We ran r2SCAN meta-GGA on neutral V_O (next to 3 Cd and 1 Zn) in ordered Cd0.5Zn0.5O (P3m1) (36-atom cell, chemical potentials of the pure elements) and found that its formation energy is 2.3 eV. We ran MACE-MPA-0 (machine-learned potential) on neutral C_i in tantalum (Ta) (Im-3m) (32-atom cell, chemical potentials of the pure elements) and found that its formation energy is -1.2 eV. We ran DFT (PBEsol) on a neutral I vacancy in Ba2SbI (P3m1) (36-atom cell, from the pure elements) and found that its formation energy is 3.7 eV. When neutral V_Al in ordered Cd0.5Zn0.5Al2O4 (F-43m) (28-atom cell, chemical potentials of the pure elements) is calculated with DFT (PBEsol), the formation energy is 11.5 eV.